Calculated properties

formula; system; functional; remark; result
H/Ge(100)-(2×1) at one H per dimer atom; reaction Ge-H* + GeH4 → Ge-GeH3* + H2, A = 1.28 nm² per cell; r²SCAN+rVV10; other bonds change too; length of the new Ge-Ge bond in the product 2.42 Å
clean Si(001)-(2×1) surface; reaction Ge2H6(g) → Ge2H5* + H* (dissociative adsorption) at neighbouring atoms of two dimers in one row (bare Ge and bare Ge), A = 2.36 nm² per surface cell; r²SCAN+rVV10; -; "length of the new Ge-Ge bond in the product 2.43 Å; length of the new H-Ge bond in the product 1.54 Å"